Task: estimate the DFT-LDA result for cubic perovskite BaVO3 (remark: doubtful).
Answer: largest local spin magnetic moment μ_spin 0.243 μB

Q: What does DFT (PBEsol) give for Ba2Mn3As2O2 (space group I4/mmm) (on the lattice of Ba2Zn3As2O2)?
A: The largest local spin magnetic moment μ_spin is 3.490 μB.